First-principles data

r2SCAN predicts that CaMgRhGe2 (I-4m2) has an asymmetry parameter of the electric field gradient at Rh of 0.00, an EFG V_zz (Ge) of -4.71 ×10²¹ V/m², an asymmetry parameter of the electric field gradient at Ge of 0.94, a Ge NQCC (absolute value) of 22.3 MHz and a Ge NQR frequency ν_NQR (highest line) of 3.44 MHz.